Calculated properties

- 3C-carborundum (#216), P_Si, 3C polytype, charge +1, Td symmetry, atom: the defect's P, with 4 C as neighbours: RPBE at r²SCAN's lattice Einstein frequency along the stiffest axis (all other atoms fixed) 510 cm⁻¹
- o-hafnium dioxide (#29), Si_Hf–Si_Hf center, charge 0, C1 symmetry, atom: the defect's Si with the longer distance to its nearest O, with 5 O as neighbours: DFT (r2SCAN) Einstein frequency along the stiffest axis (all other atoms fixed) 515 cm⁻¹, Einstein-oscillator wavenumber ν̃_E for one atom vibrating along its second-stiffest axis in an otherwise rigid lattice 472 cm⁻¹, ν̃_E (softest axis, all other atoms fixed) 423 cm⁻¹